Simulation summary

Crystal, Space group, Functional, Mean atomic volume [Å³ per atom]
Ni3Ta2Zn, P6_3/mmc, DFT-r2SCAN, 13